Simulation summary

YSc4AlIn2N8 (Pm)
functional: r²SCAN+rVV10
remark: doubtful: it includes the strain energy of another functional's geometry
ΔE_mix vs. Pm YSc4In3N8 and Pm YSc4Al3N8: 10.94 meV/atom